formula  case  theory  remark  energy of the crystal that it was cut from relative to the bulk monoclinic (P21/c) phase [meV per cation]
Pca2_1 ZrO2 (011) slab in vacuum (6 cation layers)  bulk P ∥ c, clean slab  one-shot HSE06 on r2SCAN+rVV10 orbitals and geometries  not checked against measurements  62.4
slab model of the orthorhombic Pbcn Hf0.5Zr0.5O2 (100) surface (free-standing, 6 cation layers)  planes indexed in a 4.9 × 5.7 × 5.2 Å lattice, alternating hafnium and zirconium planes, NH replacing oxygen at 1 site(s) per 30 Å² on each face  one-shot HSE06 on r2SCAN+rVV10 orbitals and geometries  not checked against measurements  82.2